{"formula": "the second intermediate in the aqueous cleavage of the Si-O bond of Si(OSiH3)(OH)2-OH (a cluster model of SiO2) by H2PO4⁻", "case": "3 further explicit waters, etchant at 1 mol/L, associative path; at this point: adduct", "xc": "B3LYP-D4/C-PCM", "distance between the central Si and the leaving O [Å]": 2.010}
{"formula": "TiO₂:In,Ta (α-PbO₂ type, 1 In_Ti + 1 Ta_Ti per 16 f.u.)", "case": "most stable configuration found, fully relaxed cell, P1 symmetry", "xc": "HSE06 on r2SCAN+rVV10 geometries", "remark": "not checked against measurements; the α-PbO2-type cell's phonons weren't tested", "calculated electronic band gap [eV]": 4.27}
{"formula": "gas-phase reaction TaI₅ + CH₃SH → Ta(CH₃S)I₄ + HI", "xc": "ωB97M-V//ωB97X-D3(BJ)", "remark": "this method missed its lab check on transition metals' reaction enthalpies", "enthalpy of reaction at 298 K [kJ mol⁻¹]": 5.5, "molar Gibbs energy change on reaction at 100 °C and a pressure of 1 bar [kJ mol⁻¹]": 9.9, "molar Gibbs energy change on reaction at 200 °C and a pressure of 1 bar [kJ mol⁻¹]": 10.8, "molar Gibbs energy change on reaction at 300 °C and a pressure of 1 bar [kJ mol⁻¹]": 11.7, "molar Gibbs energy change on reaction at 400 °C and a pressure of 1 bar [kJ mol⁻¹]": 12.3}
{"formula": "an O vacancy with added H near the interface of SiO2 on the polar faces of 4H-SiC", "case": "3.1 Å into the amorphous SiO2 from interface 1, the Si face, (0001), of 4H-SiC against SiO2", "xc": "HSE06", "remark": "one site in one model; this method missed its lab check", "Fermi contact coupling of 29Si at the atom carrying the most spin, charge state 0 [MHz]": -1027.5}